Simulation summary

HSE06-D3(BJ)//r2SCAN+rVV10 predicts that the etch step (*O)2SiF2 + HCl(g) → (*O)SiClF2 + *OH (HCl breaking the Si-O back bond; once the site has reacted with 1 HF) on amorphous SiO2 surface with an OH density of 4.1 nm⁻² (bonded neighbors of one Si in the initial state: F (1.57 Å), F (1.57 Å), O (1.61 Å), O (1.61 Å), lateral cell area 1.45 nm²) (remark: not checked against measurements; one patch of a glass that a learned potential made; one site of one small amorphous model; the surface is metastable, as it has a lower form) has an adsorption energy before reaction (negative if bound) of -0.50 eV, a reaction energy (from the separated reactants to the product) of -0.06 eV and a reaction energy (from the separated reactants to the product, at the best site found) of -0.15 eV.

RPBE//r2SCAN+rVV10 gives the etch step (*Si)2(*SiH)SiF + H2O2(g) → (*Si)(*SiH)SiF(OH) + *Si(OH) (H2O2 breaking the Si-Si back bond) on mono-H-terminated Si(100)-(2×1) (one H bonded to each dimer atom) (lateral cell area of 1.18 nm²) (remark: not checked against measurements) an adsorption energy before reaction (negative if bound) of 0.10 eV and a reaction energy (from the separated reactants to the product) of -3.45 eV.